Calculated properties

crystal & space group & theory & result \\
\hline
Ru6CoIr & Pm-3 & r2SCAN meta-GGA & density 12.94 g/cm³; mean distance to the nearest neighbour 2.441 Å; lattice constant a 4.792 Å; mean distance from the Ir site to its 12 nearest neighbours 2.686 Å \\
Li2PbSi & F-43m & r2SCAN meta-GGA & density 5.064 g/cm³; mean distance to the nearest neighbour 2.983 Å; lattice constant a 6.888 Å; mean distance from the Pb site to its 8 nearest neighbours 2.983 Å \\
CdBe3Se2Te2 & R3m & HSE06 hybrid DFT & density 5.104 g/cm³; mean distance to the nearest neighbour 2.336 Å; lattice constant a 3.975 Å; lattice constant c 39.41 Å; mean distance from the Be site to its 4 nearest neighbours 2.387 Å \\
PtNb2Se6 & C2/m & r2SCAN+D3(BJ) & density 7.169 g/cm³; mean distance to the nearest neighbour 2.539 Å; lattice constant a 13.40 Å; lattice constant b 3.552 Å; lattice constant c 8.622 Å; β of the conventional cell 105.3 ° \\